We ran G0W0@ωB97X-D3(BJ)//ωB97X-D3(BJ) on gaseous BCl3 (name: boron trichloride) (remark: not checked against measurements) and found that its binding energy of occupied level 6, counted from the highest, with levels of like energy grouped is 25.9 eV and its binding energy of occupied level 7, counted from the highest, with levels of like energy grouped is 27.2 eV.
We ran G0W0@ωB97X-D3(BJ)//ωB97X-D3(BJ) on gaseous HN3 (name: hydrazoic acid) (remark: not checked against measurements) and found that its binding energy of occupied level 6, counted from the highest, with levels of like energy grouped is 20.8 eV, its binding energy of occupied level 7, counted from the highest, with levels of like energy grouped is 30.4 eV and its binding energy of occupied level 8, counted from the highest, with levels of like energy grouped is 35.8 eV.